GGA-PBEsol predicts that PPt3Sr [P4mm] has a phonon-limited resistivity at 300 K along the best direction of 22.16 μΩ cm, a ratio of the highest to the lowest resistivity by direction of 2.00, a phonon-limited resistivity at 77 K by Ziman's formula of 6.31 μΩ cm, a rise of the phonon-limited resistivity with temperature at 300 K of 0.36 % per K, a Drude lifetime of the electrons at 300 K of 6.7 fs and a plasma energy in PBEsol of 4.70 eV. GGA-PBEsol gives Cu3Au-type MnPt3 a phonon-limited resistivity at 300 K along the best direction of 7.65 μΩ cm, a mean spin polarisation of a current that phonons alone scatter of 50 %, a size of the mean spin polarisation of a current that phonons alone scatter of 50 % and a largest spin polarisation along any direction of a current that phonons alone scatter of 50 %. r²SCAN predicts that BaBiSnZn2 [P4/nmm] has a phonon-limited resistivity at 300 K along the best direction of 21.95 μΩ cm. GGA-PBEsol gives B2 AlNi [Pm-3m] a phonon-limited resistivity at 300 K along the best direction of 5.55 μΩ cm, a ratio of the highest to the lowest resistivity by direction of 1.00 and a resistivity at 300 K of a square wire 8 nm wide of 15.2 μΩ cm. GGA-PBEsol predicts that BaPdSb [P-6m2] has a phonon-limited resistivity at 300 K along the best direction of 24.17 μΩ cm, a ratio of the highest to the lowest resistivity by direction of 11.08, a phonon-limited resistivity at 77 K by Ziman's formula of 7.61 μΩ cm, a rise of the phonon-limited resistivity with temperature at 300 K of 0.34 % per K, a Drude lifetime of the electrons at 300 K of 8.3 fs and a plasma energy in PBEsol of 4.13 eV. GGA-PBEsol gives D022 Al3Ta [I4/mmm] a phonon-limited resistivity at 300 K along the best direction of 23.39 μΩ cm, a ratio of the highest to the lowest resistivity by direction of 1.01, a phonon-limited resistivity at 77 K by Ziman's formula of 2.09 μΩ cm, a rise of the phonon-limited resistivity with temperature at 300 K of 0.41 % per K, a Drude lifetime of the electrons at 300 K of 52.0 fs and a plasma energy in PBEsol of 2.00 eV. r²SCAN gives Bi2PdPt [P-3m1] a phonon-limited resistivity at 300 K along the best direction of 11.79 μΩ cm, a ratio of the highest to the lowest resistivity by direction of 1.54, a phonon-limited resistivity at 77 K by Ziman's formula in r2SCAN of 2.94 μΩ cm, a rise of the phonon-limited resistivity with temperature at 300 K in r2SCAN of 0.34 % per K, a Drude lifetime of the electrons at 300 K in r2SCAN of 7.8 fs and a plasma energy in r2SCAN of 6.84 eV. GGA-PBEsol predicts that LaPd5 [P6/mmm] has a phonon-limited resistivity at 300 K along the best direction of 34.11 μΩ cm, a ratio of the highest to the lowest resistivity by direction of 1.23, a phonon-limited resistivity at 77 K by Ziman's formula of 8.30 μΩ cm, a rise of the phonon-limited resistivity with temperature at 300 K of 0.34 % per K, a Drude lifetime of the electrons at 300 K of 7.9 fs and a plasma energy in PBEsol of 4.00 eV. r²SCAN predicts that NNiSr [P42/mmc] has a phonon-limited resistivity at 300 K along the best direction of 3.35 μΩ cm, a ratio of the highest to the lowest resistivity by direction of 33.42, a phonon-limited resistivity at 77 K by Ziman's formula in r2SCAN of 0.52 μΩ cm, a rise of the phonon-limited resistivity with temperature at 300 K in r2SCAN of 0.44 % per K, a Drude lifetime of the electrons at 300 K in r2SCAN of 68.3 fs and a plasma energy in r2SCAN of 3.81 eV. r²SCAN gives Br2Lu2P [P-3m1] a phonon-limited resistivity at 300 K along the best direction of 19.75 μΩ cm, a ratio of the highest to the lowest resistivity by direction of 83.44, a phonon-limited resistivity at 77 K by Ziman's formula in r2SCAN of 5.36 μΩ cm, a rise of the phonon-limited resistivity with temperature at 300 K in r2SCAN of 0.359 % per K, a Drude lifetime of the electrons at 300 K in r2SCAN of 13.5 fs and a plasma energy in r2SCAN of 3.51 eV. r²SCAN gives Be2Pd3Sr [P6/mmm] a phonon-limited resistivity at 300 K along the best direction of 5.09 μΩ cm, a ratio of the highest to the lowest resistivity by direction of 3.52, a phonon-limited resistivity at 77 K by Ziman's formula in r2SCAN of 1.47 μΩ cm, a rise of the phonon-limited resistivity with temperature at 300 K in r2SCAN of 0.388 % per K, a Drude lifetime of the electrons at 300 K in r2SCAN of 17.4 fs and a plasma energy in r2SCAN of 5.37 eV. GGA-PBEsol predicts that HgPd2 [Pnma] has a phonon-limited resistivity at 300 K along the best direction of 3.71 μΩ cm, a ratio of the highest to the lowest resistivity by direction of 2.06, a phonon-limited resistivity at 77 K by Ziman's formula of 0.86 μΩ cm, a rise of the phonon-limited resistivity with temperature at 300 K of 0.351 % per K, a Drude lifetime of the electrons at 300 K of 50.9 fs and a plasma energy in PBEsol of 4.55 eV. GGA-PBEsol predicts that CaPbPd6 [Fm-3m] has a phonon-limited resistivity at 300 K along the best direction of 25.15 μΩ cm, a ratio of the highest to the lowest resistivity by direction of 1.00, a phonon-limited resistivity at 77 K by Ziman's formula of 4.96 μΩ cm, a rise of the phonon-limited resistivity with temperature at 300 K of 0.35 % per K, a Drude lifetime of the electrons at 300 K of 17.4 fs and a plasma energy in PBEsol of 3.34 eV. GGA-PBEsol gives CSbSc2 [P63/mmc] a phonon-limited resistivity at 300 K along the best direction of 19.00 μΩ cm, a ratio of the highest to the lowest resistivity by direction of 8.57, a phonon-limited resistivity at 77 K by Ziman's formula of 5.49 μΩ cm, a rise of the phonon-limited resistivity with temperature at 300 K of 0.354 % per K, a Drude lifetime of the electrons at 300 K of 9.5 fs and a plasma energy in PBEsol of 4.38 eV. GGA-PBEsol predicts that KPt2Te2 [P63/mmc] has a phonon-limited resistivity at 300 K along the best direction of 20.62 μΩ cm, a ratio of the highest to the lowest resistivity by direction of 7.54, a phonon-limited resistivity at 77 K by Ziman's formula of 5.85 μΩ cm, a rise of the phonon-limited resistivity with temperature at 300 K of 0.35 % per K, a Drude lifetime of the electrons at 300 K of 17.3 fs and a plasma energy in PBEsol of 3.12 eV. r²SCAN gives LaN4Os2Sr [P4/mmm] a phonon-limited resistivity at 300 K along the best direction of 7.50 μΩ cm, a ratio of the highest to the lowest resistivity by direction of 3.87, a phonon-limited resistivity at 77 K by Ziman's formula in r2SCAN of 1.32 μΩ cm, a rise of the phonon-limited resistivity with temperature at 300 K in r2SCAN of 0.429 % per K, a Drude lifetime of the electrons at 300 K in r2SCAN of 12.5 fs and a plasma energy in r2SCAN of 6.27 eV. GGA-PBEsol predicts that Be2GeLi4Si [P-6m2] has a phonon-limited resistivity at 300 K along the best direction of 16.93 μΩ cm, a ratio of the highest to the lowest resistivity by direction of 3.85, a phonon-limited resistivity at 77 K by Ziman's formula of 1.68 μΩ cm, a rise of the phonon-limited resistivity with temperature at 300 K of 0.466 % per K, a Drude lifetime of the electrons at 300 K of 26.8 fs and a plasma energy in PBEsol of 2.85 eV. GGA-PBEsol gives CaRh2Si2 [I4/mmm] a phonon-limited resistivity at 300 K along the best direction of 7.84 μΩ cm, a ratio of the highest to the lowest resistivity by direction of 1.71, a phonon-limited resistivity at 77 K by Ziman's formula of 1.13 μΩ cm, a rise of the phonon-limited resistivity with temperature at 300 K of 0.40 % per K, a Drude lifetime of the electrons at 300 K of 21.9 fs and a plasma energy in PBEsol of 4.54 eV. GGA-PBEsol gives N2TaW [P-6m2] a phonon-limited resistivity at 300 K along the best direction of 23.31 μΩ cm, a ratio of the highest to the lowest resistivity by direction of 1.24, a phonon-limited resistivity at 77 K by Ziman's formula of 3.52 μΩ cm, a rise of the phonon-limited resistivity with temperature at 300 K of 0.41 % per K, a Drude lifetime of the electrons at 300 K of 5.1 fs and a plasma energy in PBEsol of 5.99 eV. r²SCAN gives AsSiTe2Ti2 [P-4m2] a phonon-limited resistivity at 300 K along the best direction of 12.97 μΩ cm. GGA-PBEsol gives GeLiNi [P4/nmm] a phonon-limited resistivity at 300 K along the best direction of 13.92 μΩ cm, a ratio of the highest to the lowest resistivity by direction of 10.25 and a resistivity at 300 K of a square wire 8 nm wide of 22.5 μΩ cm. GGA-PBEsol gives Cu3GaIn2 [P6/mmm] a phonon-limited resistivity at 300 K along the best direction of 6.88 μΩ cm, a ratio of the highest to the lowest resistivity by direction of 1.66, a phonon-limited resistivity at 77 K by Ziman's formula of 1.73 μΩ cm, a rise of the phonon-limited resistivity with temperature at 300 K of 0.351 % per K, a Drude lifetime of the electrons at 300 K of 13.7 fs and a plasma energy in PBEsol of 6.19 eV. GGA-PBEsol gives Cu2Ga4NbTi [I4/mmm] a phonon-limited resistivity at 300 K along the best direction of 9.94 μΩ cm, a ratio of the highest to the lowest resistivity by direction of 1.26, a phonon-limited resistivity at 77 K by Ziman's formula of 1.59 μΩ cm, a rise of the phonon-limited resistivity with temperature at 300 K of 0.37 % per K, a Drude lifetime of the electrons at 300 K of 18.1 fs and a plasma energy in PBEsol of 4.84 eV. GGA-PBEsol predicts that TiP-type AsHf has a phonon-limited resistivity at 300 K along the best direction of 27.54 μΩ cm, a ratio of the highest to the lowest resistivity by direction of 1.54, a phonon-limited resistivity at 77 K by Ziman's formula of 5.44 μΩ cm, a rise of the phonon-limited resistivity with temperature at 300 K of 0.36 % per K, a Drude lifetime of the electrons at 300 K of 17.8 fs and a plasma energy in PBEsol of 2.96 eV.